Simulation summary

* Y2HfRh5B2 [P4/mbm]: DFT-r2SCAN ε″ (interband, 3 eV) 13, ε″ (interband, 5 eV) 12
* laitakarite (Bi4Se3) [R-3m]: r²SCAN+rVV10 ε″ (interband, 0.5 eV) 30, ε″ (interband, 0.75 eV) 24, ε″ (interband, 1 eV) 22, ε″ (interband, 1.25 eV) 21, ε″ (interband, 1.5 eV) 20, ε″ (interband, 2 eV) 20
* URuGa [P-62m]: DFT-r2SCAN ε″ (interband, 0.5 eV) 90, ε″ (interband, 0.75 eV) 61, ε″ (interband, 1 eV) 45, ε″ (interband, 1.25 eV) 37, ε″ (interband, 1.5 eV) 31, ε″ (interband, 2 eV) 27
* Zr4Mo3 [P6/mmm]: DFT-r2SCAN ε″ (interband, 0.5 eV) 80, ε″ (interband, 0.75 eV) 52, ε″ (interband, 1 eV) 45, ε″ (interband, 1.25 eV) 52, ε″ (interband, 1.5 eV) 49, ε″ (interband, 2 eV) 35
* Fe3Co5 [P4/mmm]: DFT-r2SCAN ε″ (interband, 0.5 eV) 18, ε″ (interband, 0.75 eV) 14, ε″ (interband, 1 eV) 14, ε″ (interband, 1.25 eV) 10, ε″ (interband, 1.5 eV) 13, ε″ (interband, 2 eV) 16
* NaSrPd4 [F-43m]: DFT-r2SCAN ε″ (interband, 0.5 eV) 18, ε″ (interband, 0.75 eV) 25, ε″ (interband, 1 eV) 34, ε″ (interband, 1.25 eV) 31, ε″ (interband, 1.5 eV) 35, ε″ (interband, 2 eV) 16
* Ti2CoPd [P4/mmm]: DFT-r2SCAN ε″ (interband, 0.5 eV) 69, ε″ (interband, 0.75 eV) 50, ε″ (interband, 1 eV) 29, ε″ (interband, 1.25 eV) 22, ε″ (interband, 1.5 eV) 18, ε″ (interband, 2 eV) 11
* La12Ni6P [Im-3]: DFT-r2SCAN ε″ (interband, 0.5 eV) 90, ε″ (interband, 0.75 eV) 58, ε″ (interband, 1 eV) 43, ε″ (interband, 1.25 eV) 33, ε″ (interband, 1.5 eV) 24, ε″ (interband, 2 eV) 16
* La8PtSn2 [C2/m]: DFT-r2SCAN ε″ (interband, 3 eV) 12, ε″ (interband, 5 eV) 6.0
* InCrSe2 [R3m]: DFT-r2SCAN ε″ (interband, 3 eV) 13, ε″ (interband, 5 eV) 7.9
* Y6GaSi2 [Immm]: DFT-r2SCAN ε″ (interband, 3 eV) 12, ε″ (interband, 5 eV) 6.9
* Y3Hf3Rh9Si2 [P-62m]: DFT-r2SCAN ε″ (interband, 3 eV) 13, ε″ (interband, 5 eV) 13